DFT results

Compound; Space group; System; Method; Result
Cu2SiSe3; Cmc21; -; vdW-DF3-opt2; formation energy -0.25 eV/atom
InCu4Mn; F-43m; uniaxially strained by +3% along [110]; PBEsol+DMFT; "largest lasting moment of a d shell in the paramagnet 3.743 μB; largest instantaneous moment of a d shell 3.840 μB"